Simulation summary

ωB97M-V//ωB97X-D3(BJ) run on gaseous YCl2Br, name: bromodichloroyttrium finished: bromine 4p content of the orbital vacated by vertical electron removal = 88 %, chlorine 3p content of the orbital vacated by vertical electron removal = 8 %, root-mean-square radius of the orbital emptied on vertical ionisation = 1.7 Å
ωB97M-V//ωB97X-D3(BJ) run on gaseous LaCl2Br, name: bromodichlorolanthanum finished: bromine 4p content of the orbital vacated by vertical electron removal = 89 %, chlorine 3p content of the orbital vacated by vertical electron removal = 7 %, root-mean-square radius of the orbital emptied on vertical ionisation = 1.7 Å
ωB97M-V//ωB97X-D3(BJ) run on gaseous PbBr2, name: lead dibromide finished: bromine 4p content of the orbital vacated by vertical electron removal = 74 %, lead 6s content of the orbital vacated by vertical electron removal = 13 %, lead 6p content of the orbital vacated by vertical electron removal = 11 %, root-mean-square radius of the orbital emptied on vertical ionisation = 2.4 Å
ωB97M-V//ωB97X-D3(BJ) run on gaseous CF3Br, name: bromotrifluoromethane finished: bromine 4p content of the orbital vacated by vertical electron removal = 95 %, fluorine 2p content of the orbital vacated by vertical electron removal = 4 %, root-mean-square radius of the orbital emptied on vertical ionisation = 1.3 Å
ωB97M-V//ωB97X-D3(BJ) run on gaseous SiH2Br2, name: dibromosilane finished: bromine 4p content of the orbital vacated by vertical electron removal = 99 %, root-mean-square radius of the orbital emptied on vertical ionisation = 2.2 Å
ωB97M-V//ωB97X-D3(BJ) run on gaseous CFClBr2, name: dibromochlorofluoromethane finished: bromine 4p content of the orbital vacated by vertical electron removal = 94 %, chlorine 3p content of the orbital vacated by vertical electron removal = 5 %, root-mean-square radius of the orbital emptied on vertical ionisation = 2.1 Å
ωB97M-V//ωB97X-D3(BJ) run on gaseous ReO3Br, name: bromotrioxorhenium finished: bromine 4p content of the orbital vacated by vertical electron removal = 78 %, oxygen 2p content of the orbital vacated by vertical electron removal = 21 %, root-mean-square radius of the orbital emptied on vertical ionisation = 1.8 Å
ωB97M-V//ωB97X-D3(BJ) run on gaseous TiClBr3, name: tribromochlorotitanium finished: bromine 4p content of the orbital vacated by vertical electron removal = 100 %, root-mean-square radius of the orbital emptied on vertical ionisation = 2.5 Å
ωB97M-V//ωB97X-D3(BJ) run on gaseous CCl3Br, name: bromotrichloromethane finished: bromine 4p content of the orbital vacated by vertical electron removal = 74 %, chlorine 3p content of the orbital vacated by vertical electron removal = 26 %, root-mean-square radius of the orbital emptied on vertical ionisation = 1.8 Å
ωB97M-V//ωB97X-D3(BJ) run on gaseous FeOBr, name: bromooxoiron (remark: spin-contaminated) finished: bromine 4p content of the orbital vacated by vertical electron removal = 89 %, iron 3d content of the orbital vacated by vertical electron removal = 7 %, root-mean-square radius of the orbital emptied on vertical ionisation = 1.5 Å
ωB97M-V//ωB97X-D3(BJ) run on gaseous HfCl3Br, name: bromotrichlorohafnium finished: bromine 4p content of the orbital vacated by vertical electron removal = 79 %, chlorine 3p content of the orbital vacated by vertical electron removal = 18 %, root-mean-square radius of the orbital emptied on vertical ionisation = 1.9 Å
ωB97M-V//ωB97X-D3(BJ) run on gaseous PtBr4, name: platinum tetrabromide (remark: a ground state's spin is unsure) finished: bromine 4p content of the orbital vacated by vertical electron removal = 100 %, root-mean-square radius of the orbital emptied on vertical ionisation = 2.6 Å